DFT results

Q: What does mBJ give for AlYN2 in #166 (on the lattice of ScAlN2)?
A: The calculated smallest direct gap is 2.576 eV.

Task: estimate the GFN1-xTB (tight binding) result for 3R-tungsten diselenide in #160.
Answer: calculated smallest direct gap 2.025 eV
In experiments on WSe2 (2H, P63/mmc), the smallest direct gap is 1.73 eV.

Task: estimate the DFT-r2SCAN result for zinc telluride (ZnTe) in #181.
Answer: calculated smallest direct gap 1.025 eV
Experimentally, ZnTe (cubic, F-43m) has a band gap of 2.26 eV (300 K).

Task: estimate the DFT (LDA) result for AlGa5N6 in P3m1.
Answer: calculated smallest direct gap 2.421 eV